Computed values

crystal & space group & system & functional & remark & result \\
\hline
Co2HoSi2 & I4/mmm & (001) slab, terminated by a half-occupied layer of Ho, with Si beneath & r2SCAN & - & half the trace of the surface stress tensor (tensile positive) 0.9 N/m \\
In$_{2}$BaP$_{2}$ & P6$_{3}$/mmc & (0001) facet, terminated by half a plane of Ba, with P beneath & r²SCAN+rVV10 & The ionisation energy lies outside the usual range, so it may be wrong & energy of the lowest unoccupied surface state below the CBM 0.78 eV; half the trace of the surface stress tensor (tensile positive) 0.7 N/m \\
GaSr$_{2}$SiP & P2$_{1}$/m & Mg incorporated on the Ga sublattice, at the allowed chemical potentials that minimize its formation energy & r²SCAN+rVV10 with HSE06 band edges & - & formation energy with the Fermi level at midgap 0.95 eV \\
Al$_{2}$SeS$_{2}$ & I4$_{1}$md & (110) facet, Al-terminated, with half a plane of S and Se beneath, from the bulk band edges & r²SCAN+rVV10 & - & VBM depth below vacuum 6.18 eV \\
Zn$_{2}$GeSiN$_{4}$ & I-4 & Si monovacancy & r²SCAN with HSE06 band edges & further charges may be stable & emission FWHM at 300 K for hole capture in charge state 0 0.51 eV \\
Ba$_{2}$Ta$_{6}$O$_{21}$Te$_{2}$ & C2/m & (20-1) facet, terminated by half a plane of O, with O beneath, from the bulk band edges & r2SCAN & - & VBM depth below vacuum 7.69 eV \\
Cd$_{2}$SeS & P3m1 & Se on the Cd site, Wyckoff 1b, x = 1/3, y = 2/3, z = 0.48, at the chemical potential limit most favourable to the defect & r²SCAN+rVV10 with HSE06 band edges & further charges may be stable & ΔE$_{f}$(q = +2) with the Fermi energy at the VBM 0.72 eV; ΔE$_{f}$(q = +1) with the Fermi energy at the VBM 0.97 eV; ΔE$_{f}$(q = 0) with the Fermi energy at the VBM 1.60 eV; ΔE$_{f}$(q = -1) with the Fermi energy at the VBM 3.21 eV; ΔE$_{f}$(q = -2) with the Fermi energy at the VBM 4.62 eV \\
Al$_{2}$InP$_{3}$ & Cc & Mg incorporated on the In sublattice & HSE06 & - & (0/-) defect level above the top of the valence band 0.07 eV; (0/-) defect level below the bottom of the conduction band 2.25 eV \\
ordered zinc blende GaInAs$_{2}$ & - & Pd$_{i}$ migration, charge state 0 & r2SCAN & - & migration energy for two-dimensional diffusion in the (0 0 1) plane 0.20 eV; upper bound to the energy barrier for migration in three dimensions 0.26 eV \\
BaAu2P4 & Fddd & (013) surface, ending in P over P and BaAu2, from the bulk band edges & r2SCAN & - & VBM depth below vacuum 4.21 eV \\
double perovskite YBa$_{2}$SbO$_{6}$ & - & - & r2SCAN & - & calculated minimum direct band gap with spin-orbit coupling 4.76 eV \\
cubic mercury(II) fluoride & - & (111) facet, F-terminated, with Hg beneath, from the bulk band edges & HSE06 & - & electron affinity 6.44 eV \\